Simulation summary

Q: What does r²SCAN+rVV10 give for Gd2IrTe (Pnma)?
A: The formation energy from the elements is -1.20 eV per atom.

Task: estimate the r²SCAN result for Li₂WReN₄(100) (#51).
Answer: workfunction 2.93 eV

Task: estimate the HSE result for ZnO (I4/m).
Answer: net magnetization 0.00 μB/atom
Experiment gives ZnO (P63mc) a saturation moment per atom of 0.0045 μB (298 K, defect-induced magnetism, 480 nm thick film, maximum versus thickness; bulk is diamagnetic, SQUID magnetometry).

Task: estimate the HSE result for Ca₂VO₃ (#164).
Answer: maximum atomic magnetic moment μ_max 2.23 Bohr magnetons, Js 0.00 T and FM stabilisation energy against the most favourable competing order -101 meV per magnetic atom